Calculated properties

Calculations on a disordered solid solution of ZnSn0.25Si0.75As2 in I-42d with r²SCAN+rVV10 yield an average volume per atom of 22.1 Å3/atom.